First-principles data

r2SCAN on HSE06 geometries gives the N_i-Ga_Al associate in wurtzite aluminum nitride (charge +1, spin 1, about Cs symmetry, nucleus: Al with 4 N at 1.85 to 1.90 Å, 1.9 Å from the atom with the most spin) a quadrupole coupling eQVzz/h of ²⁷Al of 13.7 MHz and a net spin on the atom (in its Voronoi cell) of 0.033 electrons.